Calculated properties

formula	space group	case	theory	remark	result
CuInO2	P63/mmc	-	hybrid DFT (HSE06)	-	computed energy band gap 1.92 eV
Sn2Si4C5Ge	Pm	uniaxial strain ∥ [100]: +2.4%	DFT (r2SCAN)	-	electronic density of states near the Fermi level (within about 0.4 eV) 0.087 states/eV per atom; strain energy Es 4.777 meV atom⁻¹; uniaxial stress (tension positive) 4.974 GPa
BaCaHf2O6	I-42m	on the lattice of SrCaHf2O6	HSE06@PBE	-	computed energy band gap 5.99 eV
CsKHCl	P4mm	-	SevenNet-l3i5 (machine-learned potential)	-	elastic constant C44 5.91 GPa; ν (Hill average) 0.280; speed of sound (longitudinal, polycrystalline) 3.217 km/s; transverse sound velocity vt of the polycrystalline aggregate 1.779 km/s; Debye characteristic temperature from elastic data 182.0 K
MoBr3	P63/mcm	+0.8% (10-10) biaxial strain	PBE+D3(BJ)	doubtful: the k-mesh, or the interpolation on it, may be too coarse	magnetic moment 0.54 μB/atom
ZnSiN2	P21/c	-1.5% biaxial strain in the (001) plane	DFT-PBE	-	average electron effective mass 0.32 m_e
RbKZn2F6	Fm-3m	-	DFT-PBE	-	computed energy band gap 3.71 eV
SrMnPb2	I4/mmm	-	DFT (LDA)	not the ground state	magnetic moment 0.82 μB/atom
SnCdHgSe3	P3m1	-	PET-OMat-S (machine-learned potential)	-	atomic volume 33.0 Å3/atom
NaAgO2	C2/m	under +3% shear between [010] and [100]	DFT-PBEsol	-	strain energy Es 0.600 meV atom⁻¹; τ_shear 0.488 GPa
Na2SiMoO6	R-3	-	DFT-PBEsol	doubtful	average electron effective mass 0.73 m_e
Cd6Zn2S3Se5	R3m	-	DFT-PBEsol	doubtful	electronic density of states near the Fermi level (within about 0.4 eV) 0.164 states/eV per atom
Sc5InN6	P2/m	+1.6% (001) biaxial strain	DFT-PBE	-	average electron effective mass 0.29 m_e
Ca2NF	P-3m1	-	GLLB-SC	-	average electron effective mass 0.46 m_e
TaWMo2Se8	Pmm2	-	r2SCAN+D3(BJ)	-	formation energy -0.75 eV atom⁻¹
InB2P3	Fmm2	-	rev-vdW-DF2	-	atomic volume 18.7 Å3/atom